Within hybrid DFT (HSE06), FeCo4Ni8 in C2/m is found to have a calculated band gap Eg of 0.00 eV.
The (110) surface of Co4Pt5Zn in P4/mmm (5.7 Å film) was studied in r²SCAN+rVV10, where its magnetic moment per atom equals 1.03 μB per atom.